Calculated properties

α-cristobalite SiO2(101) with 4.9 single silanols per nm², band of the Si-O stretch of OH bonded to Si (mixed with the bend of OH bonded to Si; motion of the slab's own bonds; the lower in wavenumber of 2 such; 2 modes per cell) at the reacting site before the step O-SiMe3* + SiH2Cl2 → O-SiH2Cl* + SiMe3Cl (earlier: SiMe3(NMe2) binds at O-H and loses NMe2 as HNMe2), 1.6 nm² cell by r2SCAN+rVV10 (remark: such values missed their lab check in r2SCAN+rVV10) -> harmonic wavenumber (intensity-weighted mean) 902 cm-1, harmonic wavenumber with D in place of H 852 cm-1
NbP (niobium phosphide) (space group I41md), free-standing [110] nanowire (d = 1.58 nm), 58 atoms per unit cell, composition Nb29P29 by DFT (r2SCAN) (remark: partly reconstructed from the ideal cut; magnetic here, unlike the bulk, perhaps spuriously; functionals differ widely on its moments) -> largest atomic magnetic moment 1.16 μB, lowest atomic magnetic moment (negative if opposed to the largest) -0.06 μB, net sum of the atomic magnetic moments (per 58-atom cell) 4.99 μB
bare Cu(111), reaction NH2* → NH* + H* (ligand's decomposition on a metal; following NH3 → NH2* + H), 0.88 nm² cell by RPBE//r2SCAN+rVV10 (remark: not checked against measurements) -> reaction energy 0.71 eV, reaction energy (to the product, at the best site found) 0.63 eV
gas-phase dissociative ionization e⁻ + InCl(NMe2)2 → InCl(NMe2) + NMe2⁺ (rearranged) + 2 e⁻ by PBE0-D3(BJ)//ωB97X-D3(BJ) (remark: not checked against measurements) -> thermochemical threshold energy at 0 K 7.88 eV
reaction 2 NiCp(NO)(g) + 3/2 [AlCl3]2(g) + 15/2 H2(g) → Ni2Al3(s) + 2 CpH(g) + N2(g) + 9 HCl(g) + 2 H2O(g) by RPBE//rev-vdW-DF2 (remark: this method missed its lab check, putting depositions too far uphill) -> electronic reaction energy 2.48 eV, reaction free energy with each gas at 1 bar (200 °C) 0.42 eV, reaction free energy with each gas at 1 bar (300 °C) -0.09 eV, reaction free energy with each gas at 1 bar (400 °C) -0.58 eV
the reaction Si3H8* → SiH3SiHSiH3* + H* on Si-terminated CoSi2(111) precovered with 2.7 Me-amd per nm², 1.49 nm² cell, Me-amd: N,N'-dimethylacetamidinate by optB88-vdW//rev-vdW-DF2 (remark: the same calculation in rev-vdW-DF2 missed its lab check on clean surfaces' barriers; the layer has a lower arrangement that the search missed; the surface itself rearranges; the layer rearranges into a higher form than its reference, and a lower one may exist) -> activation barrier from the adsorbed reactant 0.64 eV, energy of the transition state relative to the gas-phase reactant -0.04 eV
gas-phase ion-pair formation e⁻ + Hf(OMe)4(SMe2) → Hf(OMe)3(SMe2)⁺ + OCH3⁻ + e⁻ by r2SCAN-D4//ωB97X-D3(BJ) (remark: not checked against measurements) -> thermochemical threshold energy at 0 K 7.66 eV
TaN (tantalum mononitride) (space group P-6m2), decohesion between adjacent (01-12) planes, WC structure, interlayer spacing of 0.42 Å at the cleavage plane before separation, one face N-terminated and the other Ta-terminated by DFT (r2SCAN) -> density of broken bonds 35.0 per nm², longitudinal elastic stiffness along the plane's normal 776 GPa
germanium at the coincidence-lattice interface of copper (111) with the oxygen-terminated (0001) face of α-quartz SiO2, area per solute 0.66 nm², supercell with 4:1 surface cells, rotation angle 0°, in-plane strains in SiO2 of 2.8% and 2.8% by DFT (r2SCAN) (remark: this method missed its lab check; an idealized interface, with no sites tried inside the SiO2; the conductor would break within itself first; the bare oxygen-rich face may have a lower form) -> Rice-Wang change in the work of separation per solute atom (negative if embrittling) (solute on the Cu fracture surface) -0.70 eV, change in the work of separation per area (solute on the Cu fracture surface) -0.17 J/m²
solution-phase equilibrium [Mg(C2HO4)(H2O)4]⁺ ⇄ [Mg(C2O4)(H2O)4] + H⁺ (solvent: water), ligand, in any protonation state: oxalate by PBE0-D3(BJ)/SMD//B3LYP-D4 with no outer waters and a literature proton hydration energy (remark: the same calculation in ωB97M-V/SMD missed its lab check; the method's mean absolute error on like measurements is 4.1 log units) -> pKa at 25 °C 1.5
CH3CHI adsorbed on a (0001) ruthenium surface already carrying 2.5 acetylacetonate groups per square nanometer, 1.59 nm² cell, acac: acetylacetonate by RPBE//rev-vdW-DF2 (remark: the same calculation in rev-vdW-DF2 missed its lab check on clean surfaces) -> formation energy (against CH4(g), HI(g) and H2(g)) 2.80 eV
fluorinated monoclinic HfO2(-111), with 18.3 F per nm², ligand transfer F* + CCl4 → Cl* + CFCl3, which hands Cl to a top Hf atom (originally bonded to 5 F and 3 O), 1.31 nm² cell by transition-state theory on HSE06-D3(BJ)//r2SCAN+rVV10 (remark: r2SCAN+rVV10 missed its lab check on barriers; a lower path may exist; the products lie above the transition state; the starting site has a lower form; the surface is metastable, as it has a lower form) -> log10 of the rate of crossing the barrier in s⁻¹ (from the gas at 1 Torr, per free site, 150 °C) -7.0, log10 of the rate of crossing the barrier in s⁻¹ (from the gas at 1 Torr, per free site, 250 °C) -5.4, log10 of the rate of crossing the barrier in s⁻¹ (from the gas at 1 Torr, per free site, 350 °C) -4.2, log10 of the rate constant of crossing the barrier in s⁻¹ (from the adsorbed state, 150 °C) -1.8, log10 of the rate constant of crossing the barrier in s⁻¹ (from the adsorbed state, 250 °C) 0.9, log10 of the rate constant of crossing the barrier in s⁻¹ (from the adsorbed state, 350 °C) 2.7
reaction 2 Ni(CH2CHCH2)Cp(g) + 2 SiH3Cl(g) → Ni2Si(s) + 2 CpH(g) + 2 CH3CHCH2(g) + SiCl2(g) + H2(g) by r2SCAN+rVV10//rev-vdW-DF2 (remark: this method missed its lab check, putting depositions too far uphill) -> electronic reaction energy -2.08 eV, reaction free energy with each gas at 1 bar (200 °C) -3.39 eV, reaction free energy with each gas at 1 bar (300 °C) -3.70 eV, reaction free energy with each gas at 1 bar (400 °C) -4.00 eV
gaseous IrF2(NH2), name: amidodifluoroiridium by binary-encounter-Bethe (BEB) theory on G0W0 levels//ωB97X-D3(BJ) (remark: not checked against measurements) -> total electron-impact ionization cross section at 70 eV 11.4 Å², total electron-impact ionization cross section at 100 eV 11.5 Å², total electron-impact ionization cross section at 200 eV 9.81 Å², total electron-impact ionization cross section at 500 eV 6.14 Å², total electron-impact ionization cross section at 1000 eV 3.82 Å²
hydroxylated (110) face of rutile SnO2 with 4.7 terminal OH and 4.7 bridging OH per nm², reaction O-H* + Ti(NMe2)4 → O-Ti(NMe2)3* + HNMe2 (first ligand exchange), slab model with a 1.29 nm² lateral cell by r2SCAN+rVV10 (remark: not checked against measurements; sensitive to the slab's thickness) -> reaction energy (from the separated reactants to the separated products) -0.92 eV, reaction energy (from the separated reactants to the adsorbed products, before desorption) -1.73 eV, desorption energy of the gaseous product 0.81 eV
amorphous ternary oxide containing indium and zinc in a mole ratio of 5 to 1, Zn atom (neighbours O at 1.96 and 1.97 Å; H at 1.64 Å; nearest metal Zn at 2.73 Å; 1.47 Å from the defect) at an O vacancy with one H 2.3 Å away (charge -1; as H on metal; the missing O was bonded to 1 In and 2 Zn; the metals nearest to the vacant site are Zn at 1.5 Å, Zn at 1.6 Å, In at 1.8 Å, In at 3.0 Å and In at 3.7 Å) by DFT (r2SCAN) (remark: not checked against measurements; a learned potential made the glass; it may ionize in a larger cell; metals trap two of the electrons, and in HSE06 such forms are almost never as stable as charge +1; without the cell's charged background, about 0.2 eV higher per unit of positive charge; with the core hole its sign may differ) -> initial-state Zn 1s binding-energy shift (relative to its element's mean in the defect-free film) 0.96 eV, initial-state Zn 1s binding-energy shift (relative to the same atom without the defect) 0.93 eV
amorphous In-Ga-Zn oxide (In:Ga:Zn = 1:3:6), O atom (bonded to 2 Ga and 1 Zn; 3.21 Å from the defect) at an O vacancy with one H 3.7 Å away (charge -1; as H on metal; the missing O was bonded to 1 Ga and 3 Zn; the metals nearest to the vacant site are Ga at 1.3 Å, Ga at 1.7 Å, Zn at 2.3 Å, Zn at 3.3 Å and Zn at 3.4 Å) by HSE06 on r2SCAN geometries (remark: such values missed their lab check; a learned potential made the glass; metals trap two of the electrons, and in HSE06 such forms are almost never as stable as charge +1) -> quadrupole coupling C_Q of ¹⁷O 4.56 MHz
4H-SiC (space group P63mc), Cl on C's site next to Ti on Si's site, 4H polytype, charge -1, spin 1, on the quasi-cubic site of C and the quasi-cubic site of Si, about Cs symmetry, nucleus: Si with 4 C at 1.81 to 1.91 Å, 3.17 Å from the atom with the most spin, mean of 2 alike by PBEsol on HSE06 geometries (remark: the isotropic part lacks core polarization) -> isotropic ²⁹Si hyperfine coupling a -9.12 MHz, axial ²⁹Si hyperfine coupling b (A∥ = a + 2b) -0.44 MHz
argutite (germanium oxide), Ag_Ge center, charge 0, spin 1/2, about D2h symmetry, nucleus: Ge with 6 O at 1.86 to 1.92 Å, 2.92 Å from the atom with the most spin, mean of 2 alike by hybrid DFT (HSE06) (remark: the isotropic part lacks core polarization) -> principal ⁷³Ge hyperfine value (smallest in size) 2.06 MHz, principal ⁷³Ge hyperfine value (middle in size) 2.23 MHz, principal ⁷³Ge hyperfine value (largest in size) 2.23 MHz
o-Hf0.5Zr0.5O2(100) on a-SiO2, O atom (bonded to 2 Hf at 2.12 to 2.19 Å and 2 Zr at 2.14 to 2.29 Å; 2.4 Å from the defect's centre; 5.1 Å into the orthorhombic Hf0.5Zr0.5O2 from the interface) at an O vacancy (charge 0; 5.9 Å into the orthorhombic Hf0.5Zr0.5O2 from the interface) in a stack by PBEsol ΔSCF on HSE06 geometries (remark: atoms' shifts narrowly missed their lab check; one small model of the interface; the alloy is an ordered stand-in) -> core-level O 1s binding-energy shift (relative to the same atom without the defect) 0.05 eV, initial-state part of the O 1s shift (relative to the same atom without the defect) 0.14 eV, final-state (screening) part of the O 1s shift (relative to the same atom without the defect) -0.09 eV
cubic yttrium(III) oxide, N_O–v_Y pair, charge 0, spin 1, on the Y site with 6 O at a mean 2.28 Å, about C1 symmetry, nucleus: Y with 5 O at 2.16 to 2.29 Å and 1 N at 2.70 Å, 2.7 Å from the atom with the most spin by PBEsol on HSE06 geometries -> net spin on the atom (in its Voronoi cell) 0.026 electrons
protolytic elimination of CH4 from In(CH3)(NH2)2 + NH3 to form In(NH2)3 in the gas phase by ωB97M-V//ωB97X-D3(BJ) (remark: this method missed its lab check on activation energies) -> activation enthalpy at 298 K (from separated reactants, singlet path) 104.4 kJ/mol
interstitial H atom near the interface of a SiO2 layer on Si(110), 0.3 Å into the Si from interface 1, bonded to 1 Si at charge +1, bonded to 1 Si at charge -1 by hybrid DFT (HSE06) (remark: one site in one model; one charge is only metastable; its rebonding leaves an atom further out short of a bond; this method missed its lab check) -> transition level above valence band of Si (+1/0) 1.29 eV, transition level below conduction band of Si (+1/0) -0.16 eV, transition level above valence band of amorphous SiO2 (+1/0) 4.82 eV, transition level below conduction band of amorphous SiO2 (+1/0) 2.65 eV
an O vacancy with added S near the interface of amorphous SiO2 on amorphous InGaZnO4, 6.4 Å into the amorphous InGaZnO4 from interface 1 by DFT (r2SCAN) (remark: one site in one model; a nearby site is lower; a lower state of another sort isn't counted; a lower structure may be missing; includes a wider rearrangement of the stack; not checked against measurements) -> binding energy (positive if bound) relative to a free S atom (charge +2 before and after) 3.04 eV
hydroxylated β-Ga2O3(010), with 5.8 terminal OH and 5.8 bridging OH per nm², Sn atom (in C4H13N2OSn; bonded to 2 N and O, and to 3 O of the surface) of the adsorbed product of the step O-Sn(NMe2)3* + H2O → O-Sn(NMe2)2(OH)* + HNMe2 (earlier: Sn(NMe2)4 binds at O-H and loses NMe2 as HNMe2), coverage 0.73 per nm² by PBEsol ΔSCF on r2SCAN+rVV10 geometries (remark: its lab check passed, but had no case like this; its calibration, in a metal, may not carry over; the product may have lower forms) -> core-level Sn 3d5/2 binding energy (from the vacuum level of the adsorbate-free surface, calibrated to one measured line) 491.40 eV
zinc-blende GaP (space group F-43m), interstitial Pt by r2SCAN with HSE06 band edges (remark: a lower state may be missing) -> zero phonon line (electron capture at charge +1) 1.81 eV, relaxation energy (electron capture at charge +1) 0.22 eV, mean phonon energy (electron capture at charge +1) 25 meV, lower bound on the Huang Rhys factor (electron capture at charge +1) 9.0, classical barrier to nonradiative capture (electron capture at charge +1) 2.84 eV, emission width at 300 K (electron capture at charge +1) 0.26 eV
Cl loss from SiHCl3* to give SiHCl2* and Cl* on the Si-terminated (112) facet of tetragonal-phase MoSi2 already carrying 12.1 O adatoms per nm², slab area 1.24 × 10⁻¹⁴ cm² per cell by harmonic transition-state theory on rev-vdW-DF2 (remark: this method missed its lab check on clean surfaces' barriers; the layer has a lower arrangement that the search missed; the surface itself rearranges; may include a further rebuilding of the surface; the barrier may be too low, as DFT didn't follow the whole path) -> log10 of the reaction probability per collision from the gas (300 °C, if the layer doesn't block it) -10.6
[WF(OH)5]²⁻(aq), octahedral coordination, spin triplet by ωB97M-V/SMD//B3LYP-D4 with no outer waters -> HOMO energy -6.270 eV, LUMO energy (may be a diffuse state) 0.940 eV, continuum solvation energy -919.7 kJ/mol, dipole moment (about the center of mass) 4.69 D
zincblende zinc(II) sulfide (space group F-43m), v_S center, N↑ − N↓ equivalent to 1 μB at q = -1 and 0 μB at q = -2 by DFT (r2SCAN) (remark: such values missed their lab check) -> emission width at 0 K (hole capture at charge -2) 0.24 eV
Ni3Si (trinickel silicide) (space group Pm-3m), interstitial gallium diffusion by RPBE on r2SCAN geometries (remark: not checked against measurements) -> migration barrier (within the (010) plane) 0.88 eV, migration barrier (in all three dimensions) 1.32 eV, solution energy at the highest saddle (against bulk Ga) 3.89 eV
HfC (hafnium monocarbide) (space group Fm-3m), one F atom captured by the C monovacancy, F neighboring 6 Hf, incl. C vacancy formation, μ_F from HF with H2 as product, μ_C from pure C by DFT (r2SCAN) (remark: not checked against measurements) -> solution energy (without zero-point energy) -0.54 eV, solution energy (with zero-point energy) -0.61 eV
reaction Ni(PF3)4* → Ni(PF3)3* + PF3* on Al/Ni-terminated NiAl(110) precovered with 7.3 CH3 per nm², slab area 1.64 × 10⁻¹⁴ cm² per cell by harmonic transition-state theory on RPBE//rev-vdW-DF2 (remark: may be too fast, as any rise to the separated fragments isn't counted; the reactant is unbound in this method, so this means little) -> log10 of the forward rate constant in s⁻¹ (200 °C) -0.2, log10 of the forward rate constant in s⁻¹ (300 °C) 2.3, log10 of the forward rate constant in s⁻¹ (400 °C) 4.1